Q: What does r²SCAN+rVV10 give for the (100) surface of FeTi2Si2 (space group P4/mbm) (12.0 Å film) (remark: doubtful)?
A: The work function Φ is 4.1 eV.